Computed values

The reaction GaCl(g) + H* → GaHCl* (insertion in a surface bond) at a surface N atom on H-passivated GaN(000-1) (three-quarters of the surface atoms H-terminated, A = 1.05 nm² per cell) was studied in transition-state theory on ωB97M-V//r²SCAN+rVV10 (remark: not checked against measurements), where its log10 of the rate of crossing the barrier in s⁻¹ (from the gas at 1 Torr, per free site, 700 °C) equals -0.3, its log10 of the rate of crossing the barrier in s⁻¹ (from the gas at 1 Torr, per free site, 900 °C) equals 0.3, its log10 of the rate of crossing the barrier in s⁻¹ (from the gas at 1 Torr, per free site, 1100 °C) equals 0.7, its log10 of the rate constant of crossing the barrier in s⁻¹ (from the adsorbed state, 700 °C) equals 2.7, its log10 of the rate constant of crossing the barrier in s⁻¹ (from the adsorbed state, 900 °C) equals 4.5 and its log10 of the rate constant of crossing the barrier in s⁻¹ (from the adsorbed state, 1100 °C) equals 5.7.

The reaction Sb(CH3)3(g) → Sb(CH3)2* + CH3* (dissociative adsorption; Sb(CH3)2 goes to the Ga atom and CH3 to the As atom) at two bonded surface atoms (bare Ga and bare As) on clean GaAs(111)A-(2×2) surface (lateral cell area of 1.66 nm²) was studied in transition-state theory on r²SCAN+rVV10 (remark: this method missed its lab check on barriers; a structure isn't fully relaxed), where its log10 of the rate of crossing the barrier in s⁻¹ (from the gas at 1 Torr, per free site, 400 °C) equals -11.9, its log10 of the rate of crossing the barrier in s⁻¹ (from the gas at 1 Torr, per free site, 550 °C) equals -9.4, its log10 of the rate of crossing the barrier in s⁻¹ (from the gas at 1 Torr, per free site, 700 °C) equals -7.6, its log10 of the rate constant of crossing the barrier in s⁻¹ (from the adsorbed state, 400 °C) equals -5.7, its log10 of the rate constant of crossing the barrier in s⁻¹ (from the adsorbed state, 550 °C) equals -2.3 and its log10 of the rate constant of crossing the barrier in s⁻¹ (from the adsorbed state, 700 °C) equals 0.1.

The etch step CHF3(g) → CHF2 (on 1 O) + F (on 1 Ga), with the surface's O-Ga parted (CHF3 breaking its C-F bond) on clean a-InGaZnO4 (A = 1.16 nm² per surface cell) was studied in transition-state theory on RPBE//r²SCAN+rVV10 (remark: not checked against measurements; a lower path may exist; one patch of a glass that a learned potential made), where its log10 of the rate of crossing the barrier in s⁻¹ (from the gas at 1 Torr, per free site, 25 °C) equals -29.7, its log10 of the rate of crossing the barrier in s⁻¹ (from the gas at 1 Torr, per free site, 250 °C) equals -15.9 and its log10 of the rate of crossing the barrier in s⁻¹ (from the gas at 1 Torr, per free site, 600 °C) equals -8.3.

The reaction H(g) + NH2* → NH* + H2(g) (abstraction by a radical) at a surface C atom on (110) surface of diamond covered with hydrogen except at the reaction site (next to an H-covered C atom, in-plane cell area 1.07 nm²) was studied in transition-state theory on rev-vdW-DF2//r²SCAN+rVV10 (remark: r2SCAN+rVV10 missed its lab check on barriers), where its log10 of the rate of crossing the barrier in s⁻¹ (from the gas at 1 Torr, per free site, 1100 °C) equals 5.5.